crystal, case, method, remark, result
amorphous 3:1:2 indium-gallium-zinc oxide, "In atom (neighbours O at 2.08, 2.08, 2.14, 2.18 and 2.30 Å; H at 2.44 Å; nearest metal In at 3.05 Å; 2.44 Å from the defect) at interstitial H (charge 0; as H on metal; nearest metals Zn at 1.9 Å, In at 2.1 Å, In at 2.4 Å, Zn at 2.8 Å and In at 3.3 Å)", HSE06 on r2SCAN geometries, a learned potential made the glass; the structure isn't a minimum in HSE06; this form is never the stable one in HSE06, s-projected atomic spin population (PAW sphere) -0.004 electrons; p-projected spin density integrated over the atomic PAW sphere -0.002 electrons; d-projected spin population within the atomic PAW sphere 0.005 electrons
a-InGaZnO4 model prepared by cooling at 270 K/ps, "Zn atom (neighbours O at 1.87, 1.90, 1.96 and 2.12 Å; H at 1.79 Å; nearest metal In at 3.06 Å; 1.79 Å from the defect) at interstitial H (charge 0; as H on metal; nearest metals Zn at 1.8 Å, In at 2.1 Å, In at 2.7 Å, Ga at 3.2 Å and In at 3.5 Å)", HSE06 on r2SCAN geometries, a learned potential made the glass; the structure isn't a minimum in HSE06; this form is never the stable one in HSE06, s-projected atomic spin population (PAW sphere) -0.014 electrons; p-projected spin density integrated over the atomic PAW sphere -0.009 electrons; d-projected spin population within the atomic PAW sphere 0.083 electrons
amorphous In-Ga-Zn oxide (In:Ga:Zn = 2:3:1), "In atom (neighbours O at 2.08, 2.16, 2.20, 2.28 and 2.31 Å; nearest metal Ga at 3.01 Å; 2.01 Å from the defect) at an O vacancy (charge +1; the missing O was bonded to 2 In and 2 Ga; nearest metals Ga at 1.9 Å, In at 2.0 Å, In at 2.6 Å, Ga at 2.7 Å and Zn at 3.0 Å)", HSE06 on r2SCAN geometries, a learned potential made the glass; this form is never the stable one in HSE06, s-projected atomic spin population (PAW sphere) 0.053 electrons; p-projected spin density integrated over the atomic PAW sphere 0.044 electrons; d-projected spin population within the atomic PAW sphere 0.011 electrons
amorphous 5:1:3 indium-gallium-zinc oxide, "In atom (neighbours O at 2.14, 2.15, 2.15, 2.15, 2.18 and 2.46 Å; nearest metal In at 3.23 Å; 3.75 Å from the defect) at interstitial H (charge 0; as H on metal; nearest metals Zn at 1.7 Å, In at 2.7 Å, In at 2.9 Å, Zn at 2.9 Å and In at 3.5 Å)", HSE06 on r2SCAN geometries, a learned potential made the glass; the structure isn't a minimum in HSE06; this form is never the stable one in HSE06, s-projected atomic spin population (PAW sphere) -0.001 electrons; p-projected spin density integrated over the atomic PAW sphere -0.001 electrons; d-projected spin population within the atomic PAW sphere 0.001 electrons
amorphous In-Ga-Zn oxide (In:Ga:Zn = 1:2:1), "Zn atom (neighbours O at 1.92, 1.96, 1.97 and 2.10 Å; nearest metal Ga at 2.89 Å; 4.57 Å from the defect) at an O vacancy (charge +1; the missing O was bonded to 1 In and 2 Ga; nearest metals Ga at 1.7 Å, In at 2.7 Å, Ga at 2.9 Å, Ga at 3.0 Å and Zn at 3.1 Å)", HSE06 on r2SCAN geometries, a learned potential made the glass; this form is never the stable one in HSE06, s-projected atomic spin population (PAW sphere) 0.002 electrons; p-projected spin density integrated over the atomic PAW sphere 0.002 electrons; d-projected spin population within the atomic PAW sphere 0.001 electrons
amorphous InGaO_x (In/Ga = 1/2), "Ga atom (neighbours O at 1.80, 1.86, 1.87 and 1.87 Å; nearest metal Ga at 3.13 Å; 4.53 Å from the defect) at an O vacancy (charge +1; the missing O was bonded to 3 Ga; nearest metals Ga at 1.8 Å, Ga at 2.3 Å, Ga at 2.7 Å, Ga at 2.9 Å and Ga at 3.0 Å)", HSE06 on r2SCAN geometries, a learned potential made the glass; it may ionize in a larger cell; this form is never the stable one in HSE06, s-projected atomic spin population (PAW sphere) 0.006 electrons; p-projected spin density integrated over the atomic PAW sphere 0.004 electrons; d-projected spin population within the atomic PAW sphere 0.001 electrons
amorphous Ga-Zn oxide (Ga:Zn = 1:2), "Ga atom (neighbours O at 1.83, 1.86, 1.86 and 1.90 Å; nearest metal Ga at 3.00 Å; 2.71 Å from the defect) at interstitial H (charge 0; as H on metal; nearest metals Zn at 1.7 Å, Ga at 1.9 Å, Ga at 2.7 Å, Zn at 2.9 Å and Ga at 2.9 Å)", HSE06 on r2SCAN geometries, a learned potential made the glass; the structure isn't a minimum in HSE06; this form is never the stable one in HSE06, s-projected atomic spin population (PAW sphere) -0.001 electrons; p-projected spin density integrated over the atomic PAW sphere -0.002 electrons; d-projected spin population within the atomic PAW sphere 0.000 electrons
amorphous In-Ga-Zn oxide (In:Ga:Zn = 1:4:1), "H atom (neighbours Ga at 1.57 Å (which has 3 O), Zn at 1.66 Å (4 O); nearest O at 2.24 and 2.65 Å) at an O vacancy holding one H (charge 0; as H on metal; the missing O was bonded to 1 In, 2 Ga and 1 Zn; nearest metals Ga at 1.8 Å, Zn at 2.1 Å, In at 2.3 Å, Ga at 2.5 Å and Ga at 3.5 Å)", DFT-r2SCAN, a learned potential made the glass; it may ionize in a larger cell; this form is never the stable one in HSE06, s-projected atomic spin population (PAW sphere) 0.003 electrons
amorphous InZnO_x (In/Zn = 1/2), "H atom (neighbours Zn at 1.68 Å (which has 4 O), In at 2.39 Å (5 O); nearest O at 2.44 and 2.60 Å) with the most spin in its sphere at interstitial H (charge 0; as H on metal; nearest metals Zn at 1.7 Å, In at 2.4 Å, Zn at 2.8 Å, In at 2.9 Å and Zn at 3.1 Å)", LAK on r2SCAN geometries, a learned potential made the glass; the structure isn't a minimum in HSE06; this form is never the stable one in HSE06, s-projected atomic spin population (PAW sphere) 0.184 electrons
amorphous Ga2O3, "O atom (neighbours Ga at 1.86 Å (which has 5 O), Ga at 1.89 Å (3 O), Ga at 1.93 Å (5 O); 3.71 Å from the defect) at an O vacancy holding two H (charge +1; as one H on metal and a hydroxyl; the missing O was bonded to 3 Ga; nearest metals Ga at 2.0 Å, Ga at 2.2 Å, Ga at 2.6 Å, Ga at 2.7 Å and Ga at 2.9 Å)", LAK on r2SCAN geometries, a learned potential made the glass; this form is never the stable one in HSE06, s-projected atomic spin population (PAW sphere) 0.008 electrons; p-projected spin density integrated over the atomic PAW sphere 0.052 electrons
amorphous In-Ga-Zn oxide (In:Ga:Zn = 2:1:1), "O atom (neighbours Zn at 2.06 Å (which has 4 O), In at 2.11 Å (5 O), In at 2.12 Å (5 O), In at 2.40 Å (6 O); 3.09 Å from the defect) at an O vacancy (charge +1; the missing O was bonded to 3 In and 1 Zn; nearest metals In at 2.1 Å, Zn at 2.2 Å, In at 2.3 Å, In at 2.5 Å and Ga at 3.3 Å)", DFT-r2SCAN, a learned potential made the glass; it may ionize in a larger cell; this form is never the stable one in HSE06, s-projected atomic spin population (PAW sphere) 0.006 electrons; p-projected spin density integrated over the atomic PAW sphere 0.037 electrons
amorphous 1:3:2 indium-gallium-zinc oxide, "O atom (neighbours Ga at 1.82 Å (which has 3 O), Ga at 1.93 Å (4 O), Zn at 2.11 Å (4 O); 1.92 Å from the defect) at an O vacancy (charge +1; the missing O was bonded to 3 Ga; nearest metals Ga at 1.7 Å, Ga at 1.8 Å, Ga at 1.9 Å, Zn at 3.5 Å and Zn at 3.5 Å)", LAK on r2SCAN geometries, a learned potential made the glass; this form is never the stable one in HSE06, s-projected atomic spin population (PAW sphere) 0.007 electrons; p-projected spin density integrated over the atomic PAW sphere 0.084 electrons
amorphous 2:1:3 indium-gallium-zinc oxide, "In atom (neighbours O at 2.08, 2.15, 2.23 and 2.43 Å; H at 2.02 Å; nearest metal Zn at 3.04 Å; 2.02 Å from the defect) at an O vacancy holding one H (charge 0; as H on metal; the missing O was bonded to 2 In and 1 Zn; nearest metals Zn at 1.8 Å, In at 2.1 Å, In at 2.3 Å, In at 3.4 Å and Zn at 3.4 Å)", DFT-r2SCAN, a learned potential made the glass; it may ionize in a larger cell; this form is never the stable one in HSE06, s-projected atomic spin population (PAW sphere) 0.054 electrons; p-projected spin density integrated over the atomic PAW sphere 0.036 electrons; d-projected spin population within the atomic PAW sphere 0.008 electrons
amorphous In-Ga-Zn oxide (In:Ga:Zn = 2:1:2), "In atom (neighbours O at 2.14, 2.14, 2.15, 2.16 and 2.18 Å; nearest metal Zn at 2.93 Å; 4.56 Å from the defect) at an O vacancy (charge +1; the missing O was bonded to 2 In and 1 Zn; nearest metals In at 2.0 Å, In at 2.1 Å, Zn at 2.3 Å, Zn at 2.9 Å and Ga at 3.6 Å)", HSE06 on r2SCAN geometries, a learned potential made the glass; it may ionize in a larger cell; this form is never the stable one in HSE06, s-projected atomic spin population (PAW sphere) 0.004 electrons; p-projected spin density integrated over the atomic PAW sphere 0.000 electrons; d-projected spin population within the atomic PAW sphere 0.000 electrons
amorphous In-Zn oxide (In:Zn = 1:5), "Zn atom (neighbours O at 2.06, 2.07, 2.07, 2.11 and 2.23 Å; nearest metal Zn at 2.81 Å; 4.23 Å from the defect) at an O vacancy (charge +1; the missing O was bonded to 3 In; nearest metals In at 2.0 Å, In at 2.0 Å, In at 2.2 Å, Zn at 3.2 Å and Zn at 3.2 Å)", DFT-r2SCAN, a learned potential made the glass; it may ionize in a larger cell; this form is never the stable one in HSE06, s-projected atomic spin population (PAW sphere) 0.002 electrons; p-projected spin density integrated over the atomic PAW sphere 0.002 electrons; d-projected spin population within the atomic PAW sphere 0.002 electrons
amorphous In-Ga-Zn oxide (In:Ga:Zn = 5:1:6), "In atom (neighbours O at 2.14, 2.16, 2.16, 2.17 and 2.27 Å; nearest metal Zn at 3.00 Å; 3.46 Å from the defect) at interstitial H (charge 0; as H on metal; nearest metals Zn at 1.8 Å, Zn at 1.8 Å, In at 2.1 Å, Zn at 2.9 Å and In at 3.5 Å)", HSE06 on r2SCAN geometries, a learned potential made the glass; the structure isn't a minimum in HSE06; this form is never the stable one in HSE06, s-projected atomic spin population (PAW sphere) -0.002 electrons; p-projected spin density integrated over the atomic PAW sphere -0.002 electrons; d-projected spin population within the atomic PAW sphere 0.000 electrons